Simulation summary

low-density amorphous InGaZnO4 (5.53 g/cm³), O atom (bonded to 1 In, 1 Ga and 1 Zn; 2.96 Å from the defect) at an O vacancy holding two H (charge 0; as two H on metals; the missing O was bonded to 2 In, 1 Ga and 1 Zn; nearest metals Ga at 1.7 Å, Zn at 2.1 Å, In at 2.5 Å, In at 2.8 Å and Ga at 2.9 Å) by DFT-r2SCAN (remark: not checked against measurements; a learned potential made the glass; with the core hole its sign may differ) => initial-state ΔBE(O 1s) vs. the O mean in the defect-free film 0.19 eV, defect-induced initial-state shift in the O 1s binding energy of the same atom -0.06 eV